Simulation summary

According to DFT (r2SCAN), tetragonal Mg4ReN5 [I4] has an effective mass of conduction electrons within the a–b plane of 2.7 m₀ and an electron effective mass along c of 5.7 m₀.

According to r2SCAN+rVV10, monoclinic TbUSe4 [C2/m] has a conduction-band effective mass along b of 4.0 m₀, an electron effective mass me* at 10° from c of 9.6 m₀ and a me* at 10° from the (100) plane normal of 22 m₀.